Computed values

Al2SiO5 (amorphous), one Kr atom, at one cell's lowest site, centred 2.42 Å from the nearest atom of the undisturbed glass, closest contact Kr to O 2.79 Å; PBE0-D3(BJ) on r²SCAN+rVV10 geometries (remark: not checked against measurements; a learned potential made the glass; bonds of the glass change); gas insertion energy E_ins (w.r.t. the free gas, negative for binding): 0.54 eV
nickel monosilicide (Pnma, #62), K incorporated on the Ni sublattice; r2SCAN (remark: not checked against measurements); dissolution energy of K with elemental bulk K and Ni as reference states: 7.32 eV
zirconium diboride (P6/mmm, #191), interstitial C atom, most stable site, C next to 2 B, C taken from diamond; RPBE on rescaled r²SCAN geometries (remark: not checked against measurements); solution energy without ZPE correction: 4.35 eV
titanium disilicide (Cmcm, #63), Ge incorporated on the Ti sublattice; RPBE on r²SCAN geometries (remark: not checked against measurements); dissolution energy of Ge with elemental bulk Ge and Ti as reference states: 4.57 eV
an extra Rh atom in amorphous Ge2As3Se5, charge +1, Fermi level at mid-gap, mean over cells' lowest sites; HSE06 on r²SCAN geometries (remark: not checked against measurements; a learned potential made the glass; the guest binds to a flaw of the glass in some cells); solution energy relative to a free Rh atom: -4.87 eV
N3Nb4 (I4/mmm, #139), Ge incorporated on the N sublattice, the lowest of the inequivalent sites; optB86b-vdW on r²SCAN geometries (remark: not checked against measurements); solution energy of Ge relative to bulk Ge and N2: 5.96 eV
extra iridium atom in amorphous hydrogenated silicon carbide (a-SiC:H) with H content of 42%, charge -1, Fermi level at mid-gap, mean over cells' lowest sites; HSE06 on r²SCAN geometries (remark: not checked against measurements; the glass is a bond-switching model); solution energy relative to a free Ir atom: -5.79 eV
Hf2Si2O5N2 (amorphous), one N2 molecule, at one cell's lowest site, centred 2.57 Å from the nearest atom of the undisturbed glass, closest contact N to O 2.50 Å; r²SCAN on r²SCAN+rVV10 geometries (remark: not checked against measurements; a learned potential made the glass); gas insertion energy E_ins (w.r.t. the free gas, negative for binding): 1.25 eV
cobalt monosilicide (P213, #198), interstitial N atom, most stable site, N next to 2 Si and 3 Co, N taken from N2 gas; r²SCAN+rVV10 on rescaled r²SCAN geometries (remark: not checked against measurements); solution energy without ZPE correction: 2.83 eV; heat of solution with the ZPE correction calculated in r2SCAN: 2.87 eV
copper dialuminide (I4/mcm, #140), Y incorporated on the Cu sublattice, rich limits set by the pure elements or spontaneous vacancies, ignoring other compounds; RPBE on r²SCAN geometries (remark: not checked against measurements); solution energy of Y under Cu-rich conditions, relative to bulk Y: 2.01 eV; solution energy of Y under Al-rich conditions, relative to bulk Y: 1.55 eV
tungsten carbide (P-6m2, #187), Pt incorporated on the C sublattice; r2SCAN (remark: not checked against measurements); defect formation energy of dissolved Pt, carbon chemical potential from diamond, Pt from its bulk: 8.21 eV
single interstitial Rh atom in a-HfAl2O5, charge +2, Fermi level at mid-gap, mean over cells' lowest sites; r²SCAN+rVV10 on r²SCAN geometries (remark: not checked against measurements; a learned potential made the glass; the glass settled further in some cells); incorporation energy with respect to bulk Rh: 2.81 eV; solution energy relative to a free Rh atom: -2.98 eV